Simulation summary

With LAK on r2SCAN geometries, we obtain for heavily doped InGaZnO4 (R3m) in which 1.4×10²¹ selenium atoms per cm³ replace 11.1% of the gallium atoms (non-SOC calculation, crystal with distinct Ga and Zn layers, ordered array of charge-neutral dopants, local symmetry Cs, undoped lattice constants from r2SCAN) (remark: not checked against measurements; another form is close in energy, and other methods may prefer it) a calculated average energy of the spin-minority Se p gap state, referenced to the valence-band maximum of 2.26 eV, a calculated onset of the minority-spin Se p-derived gap state above the VBM of 2.20 eV, a calculated upper band edge of the in-gap Se p level (minority spin) above the VB edge of 2.28 eV, an occupancy of the minority-spin in-gap Se p level of 0.0 % and a Se weight of the minority-spin Se p gap level of 52 %.

Calculations on a Ga dangling bond (backed by two Sb and one O) near the interface of Al2O3 on Ga-terminated GaSb(001) (0.2 Å into the GaSb from interface 1, the upper cation-terminated (001) face of GaSb against Al2O3, total charge +1, reaction: Ga-H + H on an anion → bare Ga + H2) with HISS + transition-state theory with a kT/h prefactor (remark: one path at one site in one model; not checked against measurements) yield a decadic logarithm of the ZPVE-corrected rate constant of the reverse reaction in s⁻¹ at 125 °C of 9.0 and a decadic logarithm of the ZPVE-corrected rate constant of the reverse reaction in s⁻¹ at 400 °C of 10.8.

Calculations on an H atom (neighbours Ga at 1.52 Å (which has 3 O); nearest O at 2.38 and 2.65 Å; H at 2.13 Å) at an O vacancy holding two H (charge 0; as two H on metals; the missing O was bonded to 3 Ga; nearest metals Ga at 1.9 Å, Ga at 1.9 Å, Ga at 2.1 Å, Ga at 3.1 Å and Ga at 3.6 Å) in amorphous indium gallium oxide with an atomic In:Ga ratio of 1:5 with HSE06 on r2SCAN geometries (remark: such values missed their lab check, which had only other elements; a learned potential made the glass) yield a ²H quadrupolar coupling constant (C_Q) of 0.088 MHz and an EFG asymmetry parameter η of 0.11.

With LC-ωPBE-D3(BJ)/SMD//B3LYP-D4, we obtain for HF attack on a Si(OH)F2-OSiH3 cluster representing SiO2 with Si–O bond rupture in aqueous medium (explicit solvation by 2 further H2O, 1 mol dm⁻³ etchant, by an associative mechanism) (remark: this method missed its lab check) a free energy of the pre-reaction complex with respect to the isolated reactants at 25 °C of 21.4 kJ/mol, a ΔG‡(TS1) vs. separated reactants (Si–F formation + H transfer, 25 °C) of 39.8 kJ/mol, a Gibbs free energy of the first intermediate (adduct) relative to the separated reactants at 25 °C of 21.2 kJ/mol, a ΔG of the second intermediate vs. separated reactants (adduct, 25 °C) of 30.8 kJ/mol, a ΔG(TS3, Si–O cleavage) vs. separated reactants at 25 °C of 41.3 kJ/mol and a relative Gibbs energy of the post-reaction complex (25 °C, separated reactants as zero) of 33.3 kJ/mol.